r²SCAN predicts that a two-dimensional structure of Ge2Te3 (R-3m) (2-layer) has a near-Fermi-level density of states (DOS, window half-width ≈ 0.2 eV) of 0.553 states/eV per atom.
SOGGA gives the point defect Li_Cu (site 1 of 4) in PdAu2Cu4Sn5 (P3m1) (1 out of 12) (remark: doubtful: it includes the strain energy of another functional's geometry) a substitution energy E_sub of -0.29 eV.
r²SCAN predicts that LaCu3S3 (R-3) has a calculated widest gap in the density of states around E_F of 1.409 eV and a calculated HOMO-LUMO gap of 1.409 eV.
PET-OMAD-S+D3(BJ) (machine-learned potential) predicts that Lu substituting for Ti in cubic TiS2 (Fd-3m) (1 in 16) has a substitution energy E_sub of 0.17 eV.